compound; space group; case; functional; remark; result
CoNiSi; Pnma, orthorhombic; chromium atom occupying a silicon lattice site (CrSi), site fraction 1/8; PBEsol; -; ΔE_sub 2.21 eV
AgGaP2S6; C2; -; r2SCAN+D3(BJ); -; calculated smallest direct gap 1.683 eV
SrCaSb(100) surface; I4/mmm, tetragonal; film 4.8 angstroms in thickness; HSE06; -; IP 2.53 eV
NbCo6Al5; Cmmm, orthorhombic; neutral cobalt vacancy (VCo) (next to 7 Al, 6 Co and 1 Nb), relative to the pure elements, supercell of 36 atoms; MACE-MPA-0 (machine-learned potential); -; formation energy 1.19 eV
tetragonal YNbO4; -; antimony atom occupying an yttrium lattice site (SbY), site fraction 1/8; HSE06; -; "lattice parameter a 5.193 angstrom; lattice parameter c 10.99 angstrom; relative change in mean atomic volume 0.345 %"
zinc-blende BePo(110) surface; -; film 8.2 angstroms in thickness; PBEsol; -; calculated bandgap 1.39 eV
GaCl; C2/m, monoclinic; -; r2SCAN+D3(BJ); -; V/N 27.0 Å3/atom
Ag2Zn3Ga2; C2/m, monoclinic; -; PET-OMAD-S (machine-learned potential); doubtful: it relaxed to a cell whose proportions differ from the given one's by over 8%; V/N 15.5 Å3/atom
V3Ru3Ga2(11-20) surface; R3m, rhombohedral; film 8.4 angstroms in thickness; PBEsol; -; density of states within about 0.2 eV of the Fermi energy 0.837 states/eV per atom
RbCo2Se2(101) surface; I4/mmm, tetragonal; film 7.4 angstroms in thickness; HSE06; doubtful; IP 3.70 eV
Ge2Mg2SeS2Te; Cm, monoclinic; -; LDA; doubtful: it includes the strain energy of another functional's geometry; excess enthalpy over a mechanical mixture of Cm Ge2Mg2S3Te and Cm Ge2Mg2Se3Te -0.097 meV atom⁻¹
CoCrFeO4; Imma; neutral O interstitial, 28-atom cell; r²SCAN; not the ground state; "density of states within about 0.4 eV of the Fermi energy 0.209 states/eV per atom; spin polarisation in the vicinity of the Fermi level -42.61 %; net spin magnetic moment per cell 44 μ_B; largest local magnetic moment (spin contribution) 3.847 μ_B"
YHf5N6; C2/m; (010) surface, 9.6 Å film; r²SCAN; -; density of states within about 0.2 eV of the Fermi energy 0.426 states/eV per atom
Ga2AsSb; P1, triclinic; indium atom occupying a gallium lattice site (InGa) (site 8 of 8), site fraction 1/16; r²SCAN; -; "lattice parameter a 4.197 angstrom; lattice constant b 7.257 angstrom; lattice parameter c 14.51 angstrom; doped-site bond distance d_avg, averaged over the 4 nearest neighbours 2.689 angstrom; relative change in mean atomic volume 1.402 %"
Ba2PtAuAl4(010) surface; Amm2, orthorhombic; film 4.3 angstroms in thickness; HSE06; -; work function φ 2.02 eV
MgLaSn; P63/mmc, hexagonal; silver atom occupying a magnesium lattice site (AgMg), site fraction 1/12; HSE06; -; density of states within about 0.4 eV of the Fermi energy 0.425 states/eV per atom